a free-standing (110) film of 4 cation layers cut from non-polar orthorhombic (Pbcn) ZrO2 (indexed on a 5.0 × 5.6 × 5.2 Å cell, with 3 H2O taken up on each face per 39 Å² cell) was studied in r2SCAN+rVV10 (remark: not checked against measurements), where its polymorph energy of the bulk from which the slab was cut, measured from the monoclinic (P21/c) bulk equals 142.5 meV per cation. the reaction MoF6(g) + 2 (CH3)3CNH2(g) → Mo(s) + 2 CH3C(CH2)CH3(g) + N2(g) + 6 HF(g) was studied in r2SCAN+rVV10//rev-vdW-DF2 (remark: this method missed its lab check, putting depositions too far uphill), where its electronic contribution to the reaction energy equals 5.07 eV, its reaction free energy at 200 °C with each gas at 1 bar equals 0.41 eV, its reaction free energy at 300 °C with each gas at 1 bar equals -0.47 eV and its reaction free energy at 400 °C with each gas at 1 bar equals -1.35 eV. the gas-phase reaction WCl2 → WCl + Cl was studied in a collision-limit estimate on ωB97M-V//PBE0-D3(BJ) (remark: not checked against measurements; a ground state's spin is unsure), where its upper bound on log10(k∞/s⁻¹) at 200 °C equals -32.8, its upper bound on log10(k∞/s⁻¹) at 300 °C equals -24.3 and its upper bound on log10(k∞/s⁻¹) at 400 °C equals -18.4. the gas-phase reaction HfI4 + Si(NH2)(OSiH3)3 → Hf(NHSi(OSiH3)3)I3 + HI (second reactant: a molecular model of an amino group on oxide; surface modeled: silicon oxynitride) was studied in transition-state theory with Eckart tunneling on ωB97M-V//ωB97X-D3(BJ) (remark: not checked against measurements; the pair has a much lower bound form, so the molecule may stay on the site instead; another of the model's groups binds in the highest saddle, which may lie too low), where its log10 of the high-pressure-limit rate constant (cm³ molecule⁻¹ s⁻¹) at 100 °C equals -19.4, its log10 of the high-pressure-limit rate constant (cm³ molecule⁻¹ s⁻¹) at 200 °C equals -18.9, its log10 of the high-pressure-limit rate constant (cm³ molecule⁻¹ s⁻¹) at 300 °C equals -18.6 and its log10 of the high-pressure-limit rate constant (cm³ molecule⁻¹ s⁻¹) at 400 °C equals -18.3. Within r2SCAN+rVV10, t-HfO2 (space group P42/nmc) co-doped with 12.5% Al and 6.25% Ce on cation sites plus 3.12% compensating V_O per O site (stress-free, one quasi-random Hf26Al4Ce2O62 cell) (remark: this method missed its lab check; the tetragonal cell is distorted, and is tetragonal only on average) is found to have a ⟨ε^S⟩, static relative permittivity of 26.7, a minimum principal value of the static relative permittivity tensor at fixed strain of 20.1, an intermediate principal static κ at fixed strain of 26.3 and a largest principal static relative permittivity ε^S of 33.7. Within r²SCAN, an O atom (bonded to 2 Ga and 1 Zn; 2.55 Å from the defect) at interstitial H (charge +1; as a hydroxyl; nearest metals In at 2.7 Å, Ga at 2.7 Å, In at 2.8 Å, In at 2.8 Å and Ga at 3.2 Å) in amorphous In-Ga-Zn-O (In:Ga:Zn = 4:2:3) (remark: such values missed their lab check; a learned potential made the glass) is found to have an oxygen-17 quadrupolar coupling C_Q of 3.61 MHz and an EFG tensor asymmetry of 0.87. the Σ35 (513)[11-2] symmetric tilt grain boundary in diamond-cubic Si was studied in HSE06 (remark: not checked against measurements), where its grain boundary energy per unit area equals 0.445 J/m^2. Within HISS, oxygen vacancy with incorporated nitrogen near the interface between amorphous HfO2 and the amorphous InGa3Zn2O8 beneath it (0.7 Å into the amorphous InGa3Zn2O8 from interface 1) (remark: one site in one model; includes a wider rearrangement of the stack; the same calculation in HSE06 missed its lab check) is found to have a +4/+3 CTL referenced to the VBM of amorphous InGa3Zn2O8 of 2.58 eV. Within HSE06+rVV10 on r2SCAN+rVV10 geometries, single manganese adatom on a suspended hexagonal SiO2 bilayer without defects (where it lands, in a periodic sheet of 84 atoms) is found to have an ε_HOMO relative to E_vac on the atom's side of -4.67 eV and a lowest unoccupied molecular orbital (LUMO) energy with respect to the vacuum on the atom's side of the sheet of -2.29 eV. O vacancy in the vicinity of the a-InGaZnO4/a-SiO2 interface (model no. 2) (4.4 Å into the amorphous InGaZnO4 from interface 2, at a site bonded to 1 Ga + 1 In + 1 Zn) was studied in HSE06 (remark: one site in one model; one charge is only metastable; the defect moves or rebonds away from this site; a nearby site is lower; a lower state of another sort isn't counted; not converged with the cell's size; a lower structure may be missing; this method missed its lab check; includes rebonding), where its vertical CTL (+1 → +2) referenced to the VBM of a-InGaZnO4 equals 1.63 eV and its ΔQ between the relaxed geometries of charge states +2 and +1 equals 28.2 amu^½ Å. Within HISS, B replacing Si complexed with a Si-site vacancy (B_Si–V_Si) in 4H-SiC (on the hexagonal site of Si and the hexagonal site of Si, net spin 3 μB at charge -2 and 2 μB at charge -3, in a metastable form at charge -3) (remark: the spin is unsure; the pair isn't bound at some charges; from an extrapolated curve; such barriers missed their lab check, and real ones can be far lower) is found to have a classical activation energy for electron capture at charge -2, from the CC diagram of 0.02 eV. Within LAK + Landauer transport, fcc-Cu bicrystal with interstitial O at the asymmetric Σ27 (1 -4 1)/(-11 -4 5) interface, 35.4° misorientation (site ranked 12 of 91 from the most stable by a learned potential, 1.23 solute atoms per nm²) (remark: the same calculation in r2SCAN missed its lab check on pure metals' clean boundaries; the solute changed the boundary's structure) is found to have a Δγ_GB (specific resistance change from the clean GB) of 0.131 fΩ m², an areal resistance of 0.302 fΩ m², an electron reflection coefficient R (mean) of 25.4 % and a Landauer conductance per unit cross-sectional area of 0.8418 ×10¹⁵ S/m². Within rev-vdW-DF2//r2SCAN+rVV10, the reaction [C2H5O]* + Ru(chd)(CO)3 → [C2H5O]Ru(chd)(CO)2* + CO (Ru(chd)(CO)3 = tricarbonyl(1,3-cyclohexadiene)ruthenium) at a full inhibitor layer of ethanol (bound by EtOH → C2H5O* + ½ H2; 5.7 per nm²), less one molecule per cell, on Ru (0001), bare (1.57 nm² cell) (remark: not checked against measurements; a spectator ligand has slipped on or left its metal) is found to have a ΔE, separated reactants → adsorbed products of -1.59 eV and a ΔE_r for non-interacting reactants going to non-interacting products of 0.24 eV. Within PBEsol, brittle cleavage on a (0001) plane containing an interstitial carbon layer in Co (P6_3/mmc, No. 194) (4.78 C per nm² or 1 per 4 primitive cells of the plane, neutral cell, cut between atomic planes 1.98 Å apart) (remark: not checked against measurements) is found to have a segregation energy per C atom from the bulk to the relaxed fracture surface (negative for an embrittler) of 0.09 eV, a change in relaxed work of separation ΔW_sep/W_sep,0 relative to the pure crystal of 1.4 % and a relaxed work of separation W_sep (both surfaces combined) of 5.14 J/m^2. An O atom (bonded to 2 In, 1 Ga and 1 Zn; 3.03 Å from the defect) at interstitial H (charge -1; as H on metal; nearest metals In at 1.8 Å, In at 2.5 Å, In at 2.9 Å, In at 3.2 Å and Zn at 3.3 Å) in amorphous In-Ga-Zn-O (In:Ga:Zn = 2:1:3) was studied in r²SCAN (remark: such values missed their lab check; a learned potential made the glass; usually not the lowest form at this charge), where its oxygen-17 quadrupolar coupling C_Q equals 2.51 MHz and its EFG tensor asymmetry equals 0.85. Within RPBE + transition-state theory with r2SCAN vibrations, an adatom of silicon on the Si–Ti-terminated (001) facet of TiSi in the FeB structure (ideal cut, lowest-energy termination) (remark: the same calculation in r2SCAN missed its lab check on pure metals' adatoms; this ideal face wouldn't be stable in equilibrium) is found to have a log10 of the defect diffusivity along [010] in cm²/s at 300 °C of -10.0. Within HSE06, amorphous gallium zinc oxide (Ga:Zn = 1:5) with self-trapped holes forming a peroxide defect of charge +2 (on atoms within a few Å of an O site at the top of the valence band, originally bonded to Zn at 1.91 Å, Zn at 1.92 Å, Zn at 2.06 Å, Zn at 2.08 Å, Fermi level at the conduction band minimum, against the perfect film) (remark: a learned potential made the glass; not checked against measurements, and a related check on crystals missed; one site in one model) is found to have an E_f (q = +2) of 4.25 eV. The reaction [C4H9S]* + Hf(MeCp)2Me(OMe) → Me* + [C4H9S]Hf(MeCp)2(OMe) (Hf(MeCp)2Me(OMe) = methoxo(methyl)bis(methylcyclopentadienyl)hafnium) at a full inhibitor layer of butanethiol (bound by BuSH + OH* → C4H9S* + H2O; 3.3 per nm²), less one molecule per cell, on amorphous HfO2 with 6.7 OH per nm² (1.19 nm² cell, gas at 10 Pa) was studied in transition-state theory on ωB97M-V//r2SCAN+rVV10 (remark: not checked against measurements; one patch of a glass that a learned potential made; with estimated vibrations), where its log10(k/s⁻¹) from the adsorbed state at 250 °C equals -2.3. the first transition state in the aqueous cleavage of the Si-O bond of Si(CH3)3-OSiH3 (a cluster model of a low-k organosilicate) by HF2⁻ (3 further explicit waters, etchant at 1 mol/L, associative path; at this point: Si-F forms) was studied in B3LYP-D4/C-PCM, where its Si(central)–O(leaving) bond length equals 1.807 Å, its imaginary frequency (absolute value) equals 114 cm⁻¹, its forming Si–F bond distance equals 2.279 Å and its angle between the forming bond and the leaving-group bond equals 173 °. CH2CHCCH2 adsorbed on Ir(111) was studied in rev-vdW-DF2, where its d_min(C–Ir), adsorbate C to surface Ir equals 2.04 Å, its intramolecular C–H bond length of the adsorbed species equals 1.10 Å and its length of the longest C-C bond within the adsorbed species equals 1.49 Å. An Al atom (in C3H7AlO; bonded to O, and to 3 O of the surface) of the adsorbed product of the step O-H* + O-AlMe(OiPr)* → (O)2Al(OiPr)* + CH4 (earlier: AlMe2(OiPr) monomer binds at O-H and loses Me as CH4) on am-SiO2 with a surface OH concentration of 4.1 per nm² (coverage 0.69 per nm²) was studied in r2SCAN on r2SCAN+rVV10 geometries (remark: one small patch, and a learned potential made the glass; the surface is metastable, as it has a lower form; the product may have lower forms), where its Al Bader charge (ground state) equals 2.48 e, its Bader charge on core-ionised Al, counting the hole's positive charge equals 2.95 e and its ΔN_Bader of the adsorbate (core-hole state minus ground state, overestimates charge transfer) equals 0.37. Within r²SCAN, an H atom (of a hydroxyl; nearest O at 0.994 and 1.82 Å; its O has In at 2.25 Å (which has 5 O), In at 2.27 Å (6 O), In at 2.34 Å (6 O)) at interstitial H (charge -1; as a hydroxyl; nearest metals Zn at 2.6 Å, In at 2.7 Å, In at 2.8 Å, Zn at 2.9 Å and Zn at 2.9 Å) in amorphous In-Zn-O with In:Zn = 1:3 (remark: such values missed their lab check, which had only other elements; a learned potential made the glass; it may ionize in a larger cell; metals trap two of the electrons, and in HSE06 such forms are almost never as stable as charge +1) is found to have a ²H QCC (C_Q) of 0.212 MHz and an EFG tensor asymmetry of 0.03. The initial uptake of tricarbonyl(trimethylenemethane)ruthenium after the inhibitor (dimethylamino)trimethylsilane (100 Pa; a layer with a one-molecule gap in each cell wherever it stays) on bare Ru(0001) versus amorphous Si2N2O with 1.7 NH2, 3.4 OH and 3.4 NH per nm² (precursor at 10 Pa) was studied in transition-state theory on rev-vdW-DF2//r2SCAN+rVV10 (no better than guessing on published processes) (remark: this method missed its lab check on sticking probabilities; first steps on ideal surfaces, not a film's selectivity; one patch of a glass that a learned potential made; the slab has a lower form; this approach missed its lab check on selectivity; uptake on Ru(0001) may be too high; uptake on Si2N2O may be too low), where its base-10 logarithm of the uptake rate on Ru(0001) relative to Si2N2O at 150 °C equals 21.7, its base-10 logarithm of the uptake rate on Ru(0001) relative to Si2N2O at 250 °C equals 18.3 and its base-10 logarithm of the uptake rate on Ru(0001) relative to Si2N2O at 350 °C equals 15.9. Within PBEsol, TiO2 (anatase, 8 f.u.) with 4 of the Ti sites occupied by La and 2 of the O sites vacant (lowest arrangement found, stress-free, space group P21/c) (remark: not checked against measurements; the anatase cell is probably only metastable; the anatase cell is partly reconstructed) is found to have a lowest optical phonon frequency at q = 0 (22-atom cell, no non-analytic correction) of 32 cm⁻¹ and a max. optical phonon freq. at Γ (22-atom cell, no NAC) of 873 cm⁻¹.